Calculated properties

[one-shot HSE06 on r²SCAN+rVV10 orbitals and geometries] unsupported (110) slab of rutile GeO₂ (space group P42/mnm) containing 4 cation layers, 2×1 cell, with 2 × (O replaced by NH) on each face per 36 Å² cell (remark: not checked against measurements): surface energy (mean of both faces, relative to the crystal and free NH3 and H2O at 0 K) = 1.1 J/m², energy relative to the bulk rutile (P42/mnm) phase and free NH3 and H2O at 0 K = 314.9 meV per cation, energy change from the bare film (per O replaced by NH, taking up NH3 and giving off H2O, negative if favorable) = 0.112 eV
[PBEsol ΔSCF on HSE06 geometries] HfO₂/SiO₂/(110) Si heterostructure, O atom (bonded to 4 Hf at 2.08 to 2.41 Å; 3.5 Å into the amorphous HfO2 from the SiO2/HfO2 interface nearest the channel's lower face) in a stack (remark: atoms' shifts narrowly missed their lab check; one small model of the interface; includes this model's interface dipole): core-level O 1s binding-energy shift (relative to the mean line inside the amorphous SiO2 on the channel's upper face) = -1.38 eV, initial-state part of the O 1s shift (relative to the mean line inside the amorphous SiO2 on the channel's upper face) = -0.23 eV, final-state (screening) part of the O 1s shift (relative to the mean line inside the amorphous SiO2 on the channel's upper face) = -1.15 eV
[HSE06 ΔSCF on r²SCAN+rVV10 geometries] hydroxylated monoclinic HfO₂(-111) surface (2.3 terminal OH/nm², 2.3 bridging OH/nm²), surface O atom (bonded to 3 Hf, and to Si of the adsorbate; 1.1 Å below the adsorbate-free surface's top heavy atom) beside the adsorbed product of the step O-H* + Si2Cl6 → O-Si(SiCl3)Cl2* + HCl (SiCl3 = trichlorosilyl), coverage 0.76 per nm² (remark: its lab check passed, but had no case like this; the product may have lower forms): core-level O 1s binding energy (from the vacuum level of the adsorbate-free surface, calibrated to one measured line) = 535.84 eV, core-level O 1s binding-energy shift (relative to the substrate's own line) = 0.64 eV
[transition-state theory on optB88-vdW//r²SCAN+rVV10] Si0.5Ge0.5(100)-(2×1), with one Cl on each dimer atom, reaction Cl* + GeH4 → H* + GeH3Cl, 1.22 nm² cell, gas at 10 Pa (remark: r2SCAN+rVV10 missed its lab check on sticking probabilities; one random arrangement of the alloy): Arrhenius activation energy of the reaction from the adsorbed state (250 °C) = 1.24 eV, log10 of the rate constant of the reaction from the adsorbed state in s⁻¹ (250 °C) = -1.0, log10 of the reverse rate constant in s⁻¹ (250 °C) = 3.0, log10 of the reaction probability per collision (250 °C) = -13.5